Simulation summary

HfZrZn3 in Cmcm
functional: r2SCAN
N(E<sub>F</sub>) with SOC: 0.70 per eV per atom
spin-orbit-corrected cohesive energy E<sub>coh</sub>: 3.50 eV per atom